At the r²SCAN+rVV10 with HSE06 band edges level, P4/nmm LaCuOSe(100) on I4/mmm Bi2O2Se(103) shows a valence band offset of LaCuOSe with respect to Bi2O2Se of 1.03 eV and a conduction band offset of LaCuOSe with respect to Bi2O2Se of 2.71 eV.

According to r²SCAN+rVV10 with HSE06 band edges, TiO2(100) (P42/mnm) on PbZrO3(011) (Pbam) has a valence band offset of TiO2 with respect to PbZrO3 of -0.863 eV and a conduction band offset of TiO2 with respect to PbZrO3 of -1.02 eV.

At the r²SCAN+rVV10 with HSE06 band edges level, MgO(100) (Fm-3m) on Sr3As4(010) (Fdd2) shows a valence band offset of MgO with respect to Sr3As4 of -2.85 eV and a conduction band offset of MgO with respect to Sr3As4 of 2.71 eV.

At the r²SCAN+rVV10 with HSE06 band edges level, Ia-3 AgSbF6(110) on F-43m CdTe(110) shows a valence band offset of AgSbF6 with respect to CdTe of -2.13 eV and a conduction band offset of AgSbF6 with respect to CdTe of -0.0834 eV.

At the r²SCAN+rVV10 with HSE06 band edges level, Pnnm Bi2O2S(021) on Fd-3m Ge(111), fit 2 shows a valence band offset of Bi2O2S with respect to Ge of -1.99 eV and a conduction band offset of Bi2O2S with respect to Ge of -1.32 eV.

According to r²SCAN+rVV10 with HSE06 band edges, BaS(100) (Fm-3m) on AlInP2(001) (P-4m2) [zincblende (100)] has a valence band offset of BaS with respect to AlInP2 of -0.960 eV and a conduction band offset of BaS with respect to AlInP2 of -0.0814 eV.

According to r²SCAN+rVV10 with HSE06 band edges, YNiSb(100) (F-43m) on NaI(100) (Fm-3m) has a valence band offset of YNiSb with respect to NaI of 3.51 eV and a conduction band offset of YNiSb with respect to NaI of -0.559 eV.

At the r²SCAN+rVV10 with HSE06 band edges level, Ar(100) (Fm-3m) on MgAl2C2(10-11) (P-3m1) shows a valence band offset of Ar with respect to MgAl2C2 of -7.22 eV and a conduction band offset of Ar with respect to MgAl2C2 of 0.668 eV.

At the r²SCAN+rVV10 with HSE06 band edges level, InSe(0001) (R3m) on Si(111) (Fd-3m), coincidence cell 2 shows a valence band offset of InSe with respect to Si of 0.512 eV and a conduction band offset of InSe with respect to Si of 0.520 eV.

According to r²SCAN+rVV10 with HSE06 band edges, BaSrTi2O6(110) (I4mm) [perovskite (100)] on PbTiO3(100) (Pm-3m) has a valence band offset of BaSrTi2O6 with respect to PbTiO3 of -0.673 eV and a conduction band offset of BaSrTi2O6 with respect to PbTiO3 of -0.0753 eV.

At the r²SCAN+rVV10 with HSE06 band edges level, CaO(100) (Fm-3m) on BaNiO3(11-20) (P63/mmc) shows a valence band offset of CaO with respect to BaNiO3 of 1.46 eV and a conduction band offset of CaO with respect to BaNiO3 of 3.57 eV.

According to r²SCAN+rVV10 with HSE06 band edges, CaSc2O4(001) (Pnma) on LaP(100) (Fm-3m), coincidence cell 2 has a valence band offset of CaSc2O4 with respect to LaP of -3.11 eV and a conduction band offset of CaSc2O4 with respect to LaP of 2.01 eV.

According to r²SCAN+rVV10 with HSE06 band edges, P-4m2 InGaSb2(100) [zincblende (110)] on Pmc21 ScAlN2(100) [wurtzite (11-20)] has a valence band offset of InGaSb2 with respect to ScAlN2 of 1.87 eV and a conduction band offset of InGaSb2 with respect to ScAlN2 of -2.22 eV.

According to r²SCAN+rVV10 with HSE06 band edges, Fd-3m Si(110) on I-42d CuAlSe2(110) has a valence band offset of Si with respect to CuAlSe2 of 0.671 eV and a conduction band offset of Si with respect to CuAlSe2 of -0.523 eV.

At the r²SCAN+rVV10 with HSE06 band edges level, RbH(100) (Fm-3m) on SrTiO3(100) (Pm-3m) shows a valence band offset of RbH with respect to SrTiO3 of 0.248 eV and a conduction band offset of RbH with respect to SrTiO3 of 0.814 eV.

At the r²SCAN+rVV10 with HSE06 band edges level, P21/c Ba3As14(011) on P63mc CdSe(10-10) shows a valence band offset of Ba3As14 with respect to CdSe of 0.901 eV and a conduction band offset of Ba3As14 with respect to CdSe of 1.20 eV.